KLaPdO₃ [Immm, orthorhombic] by r²SCAN (remark: without LO-TO splitting) → highest zone-center phonon frequency 610 cm-1
Sr₂MoO₄ [Cmce, orthorhombic] by r2SCAN+U → net magnetic moment 0.00 μB/atom